Computed values

crystal	symmetry	theory	result
La2RhAgIn	P21/m	r2SCAN meta-GGA	ε_2 at 3 eV excluding the intraband (Drude) term 14; ε_2 at 5 eV excluding the intraband (Drude) term 6.6
CaY2HfO6	R3	r2SCAN meta-GGA	dE_g/dP 13.6 meV/GPa; calculated dE_g/d ln V -1.87 eV; calculated slope of the minimum direct gap vs. ln(V/V_0) -1.38 eV; inverse volume compressibility 138 GPa
Ba3Sr3Sb2N2	P63/mmc	r2SCAN+rVV10	incompressibility 41 GPa
CaCoRuB2	I-4m2	r2SCAN meta-GGA	shear modulus μ 53.7 GPa; Young's modulus E 134 GPa; ν 0.25; density 5.25 g cm⁻³; inverse volume compressibility 88.0 GPa; Ranganathan–Ostoja-Starzewski anisotropy index 2.0
Sr3Cu2Fe2O5Se2	I4/mmm	r2SCAN meta-GGA	Cu 3d electron count per atom (filled states) 9.8; mean energy of the filled copper 3d states measured from the valence band edge -2.10 eV; Fe 3d electron count per atom (filled states) 5.9; mean energy of the filled iron 3d states measured from the valence band edge -5.26 eV; O 2p electron count per atom (filled states) 5.2; mean energy of the filled oxygen 2p states measured from the valence band edge -4.20 eV
RbNaMgCl4	P21/m	r2SCAN+rVV10 shifted to the HSE06 gap	refractive index in the long-wavelength limit 1.58; optical dielectric constant 2.49; real refractive index (589 nm) 1.60; birefringence Δn at long wavelengths 0.011; birefringence Δn at 589 nm 0.011; V-number 50
Pd2Pt6In	C2/m	r2SCAN meta-GGA	ε_2 at 3 eV excluding the intraband (Drude) term 11; ε_2 at 5 eV excluding the intraband (Drude) term 5.0
YAu6In2	C2/m	r2SCAN meta-GGA	closest Au–Au contact distance 2.90 angstrom; shortest Au–In bond length 2.90 angstrom; shortest Y–Au bond length 2.97 angstrom
Rb4Au2IBr	P2/m	r2SCAN+rVV10	electron density-of-states effective mass 0.83 m0; effective density of states at the conduction band edge at 300 K 1.9e+19 cm^-3; energy offset of the second conduction band from the first 0.04 eV; hole effective mass 5.6 m0; density of states effective mass of holes 5.9 m0; effective DOS N_v (T = 300 K) 3.6e+20 cm^-3
La2ScIr4Ge3	P-4m2	r2SCAN meta-GGA	bare conduction-electron plasma energy E_p 3.34 eV; minimum Drude plasma frequency over polarization directions 3.01 eV; lowest plasmon energy ħω_pl 15.22 eV; fraction of incident sunlight absorbed by an opaque specimen 51 %; daylight transmittance of a 10 nm film 28 %; width of the hyperbolic region 0.00 eV
La2O2(SO4)	I-42m	r2SCAN with spin–orbit coupling	valence-band spin splitting 1 meV; magnitude of the conduction-band spin splitting 0.00 meV
Pt5GaAs	P4/mmm	r2SCAN meta-GGA	incompressibility 216 GPa
HfCo5B2	Immm	r2SCAN meta-GGA	total spin magnetization with SOC 6.07 μB per formula unit
MnMo6Te6	C2/m	r2SCAN+rVV10	main component V_zz of the EFG tensor at Mn -4.83 ×10²¹ V/m²; asymmetry parameter η of the Mn EFG tensor 0.30; magnitude of the Mn quadrupole coupling constant 38.5 MHz; highest nuclear quadrupole resonance frequency of manganese 11.4 MHz
Ca5Mg3	P4/mmm	r2SCAN meta-GGA	volume-specific absorption cross-section σ_abs/V of a small sphere in H₂O (400–700 nm) 47 μm²/μm³; volume-specific absorption cross-section σ_abs/V of a small sphere in H₂O (700–1350 nm) 4.6 μm²/μm³
VMo7	R-3m	r2SCAN meta-GGA	real part of the relative permittivity at 633 nm -1.6; dielectric loss factor ε″ at 633 nm wavelength 29